Simulation summary

[DFT-PBEsol] GeSc₂SeTe₃ (No. 44), +0.75% uniaxial strain along [001]: unit-cell parameter a = 5.705 Å, unit-cell parameter b = 5.797 Å, length of lattice vector c = 11.31 Å, crystallographic density D_x = 5.544 g/cc, mean nearest-neighbour (NN) spacing = 2.756 Å, minimum first-shell distance around Ge = 2.582 Å